Computed values

compound & space group & system & theory & remark & result \\
\hline
monoclinic ZrO2 & P2_1/c, monoclinic & C-vacancy pair (C_O–Va_O) & PBE0 & C_O–v_O(+8) is lower with its parts further apart; the host may rearrange around C_O–v_O(+8); C_O–v_O(+8) may not be converged; C_O–v_O(+6) may not be converged & (8+/6+) CTL above the VBM 1.85 eV \\
Sr2NbN3 & C2/c, monoclinic & N interstitial & r²SCAN with HSE06 band edges & further charges may be stable & (3+/+) CTL above the VBM 0.34 eV; (3+/+) CTL below the CBM 3.02 eV; (+/0) CTL above the VBM 1.10 eV; donor ionization energy (+/0) 2.26 eV; acceptor ionization energy (0/-) 2.25 eV; (0/-) CTL below the CBM 1.11 eV \\
CsYCdSe3 & Cmcm, orthorhombic & vacant Se site, 8f site at (0, 0.38, 0.54), most favorable growth conditions for the defect & r²SCAN+rVV10 with HSE06 band edges & further charges may be stable & formation energy in the +2 charge state with the Fermi level at the valence band maximum -0.56 eV; formation energy in the +1 charge state with the Fermi level at the valence band maximum 0.35 eV; formation energy in the 0 charge state with the Fermi level at the valence band maximum 1.49 eV \\
4H-SiC & P63mc & B on C's site next to Ga on Si's site & hybrid DFT (HSE06) & shallow levels aren't counted & highest thermodynamically stable charge state 0 e; lowest stable q -2 e \\
MgAlO(PO4) & P2_1/c, monoclinic & (100) surface plane, Mg-terminated, with O beneath, from the bulk band edges & hybrid DFT (HSE06) & - & ionisation energy 8.36 eV \\
γ-CuMoO4 & P-1 & (01-1) surface, ending in 3 O over 3 Mo & DFT (r2SCAN) & - & surface energy per unit area 0.20 J m-2 \\
tetragonal PbTiO3 & P4mm & Pb on Ti's site, in the growth that favours it most & r²SCAN with HSE06 band edges & further charges may be stable & formation energy in the 0 charge state with the Fermi level at the valence band maximum 1.14 eV; formation energy in the -1 charge state with the Fermi level at the valence band maximum 2.90 eV; formation energy in the -2 charge state with the Fermi level at the valence band maximum 4.27 eV \\
SrGa2O4 & P2_1/c, monoclinic & Ga antisite on the Sr site, Wyckoff site 4e at 0.22, 0.61, 0.23, growth conditions giving the lowest defect formation energy & r²SCAN with HSE06 band edges & - & ΔHf (EF = E_VBM + Eg/2) 1.75 eV \\
EuRh2P2 (101) surface & I4/mmm, tetragonal & P-terminated, with Rh beneath & DFT (r2SCAN) & - & surface relaxation Δz of the outer P atoms (relative to the slab center, outward positive) 0.02 Å \\
Sr2Ni3 & P-3m1, trigonal & - & r²SCAN+rVV10 & - & net magnetization 0.12 μ_B/atom \\
Mo3MnGa2C2 & P3m1, trigonal & - & DFT (r2SCAN) & - & E_f -0.13 eV atom⁻¹ \\
CrFe6Ge (101) surface & P4/mmm, tetragonal & CrGe-terminated, with 2 Fe beneath & DFT (r2SCAN) & - & work function 4.18 eV \\
Y5Pt3 (10-10) surface & P6_3/mcm, hexagonal & Y-terminated, with Y and Pt beneath & DFT (r2SCAN) & - & work function 3.35 eV \\
Cd4Te3S (110) surface & Pmn2_1, orthorhombic & Te-terminated, with Cd and Te beneath & r²SCAN+rVV10 & - & surface energy per unit area 0.36 J m-2 \\
Ga3AlSb4 & P-43m & Mg on Al's site, in the growth that favours it most & r²SCAN+rVV10 with HSE06 band edges & - & formation energy in the 0 charge state with the Fermi level at the valence band maximum 0.83 eV; formation energy in the -1 charge state with the Fermi level at the valence band maximum 0.85 eV \\
EuMgSi & Pnma, orthorhombic & neutral vacant Eu site, Eu-rich growth conditions & DFT (r2SCAN) & - & ΔEf without atomic relaxation 2.86 eV; change in net magnetisation -8.9 μ_B \\
SrAl2S4 & Fddd, orthorhombic & vacant S site, Wyckoff position 32h (0.0, 0.25, 0.67) & r²SCAN with HSE06 band edges & further charges may be stable & unpaired electron number in the q = +2 state 0.00; unpaired electron number in the q = 0 state 0.00; unpaired electron number in the q = -1 state 1; unpaired electron number in the q = -2 state 0.00 \\
HgCdS2 (010) surface & Pna2_1, orthorhombic & HgCdS2-terminated, with HgCdS2 beneath, from the bulk band edges & r²SCAN+rVV10 & - & electron affinity χ 5.16 eV \\
AgCuAl2Te4 & I-4 & N on Te's site & r²SCAN+rVV10 with HSE06 band edges & - & acceptor ionization energy (0/-) 0.08 eV; (0/-) CTL below the CBM 2.04 eV \\
Bi2MoO6 & Pca2_1, orthorhombic & - & DFT (r2SCAN) & - & nearest-neighbour Mo–O distance 1.76 Å; nearest-neighbour Bi–O distance 2.18 Å \\
Cu2CdSiSeS3 & Cm, monoclinic & P at the Si position & r²SCAN with HSE06 band edges & - & PL band width W(300 K) for hole capture by the 0 state 0.37 eV \\
double perovskite Sr2ZnMoO6 & I4/m, tetragonal & vacant O site, Wyckoff position 8h (0.22, 0.3, 0) & DD-RSH-CAM & further charges may be stable & (2+/+) CTL above the VBM 3.73 eV; (2+/+) CTL below the CBM 0.97 eV \\
Zr5Si3N (11-22) surface & P6_3/mcm, hexagonal & Si-terminated, with 2 Zr beneath & DFT (r2SCAN) & - & isotropic surface stress f (tensile positive) 1.7 N/m \\
Al2SbAs & P-4m2, tetragonal & vacant Al site, at the defect's most favorable μ limit & r²SCAN+rVV10 with HSE06 band edges & further charges may be stable & formation energy in the +1 charge state with the Fermi level at the valence band maximum 2.47 eV; formation energy in the 0 charge state with the Fermi level at the valence band maximum 2.58 eV; formation energy in the -1 charge state with the Fermi level at the valence band maximum 2.95 eV; formation energy in the -2 charge state with the Fermi level at the valence band maximum 3.93 eV; formation energy in the -3 charge state with the Fermi level at the valence band maximum 5.40 eV \\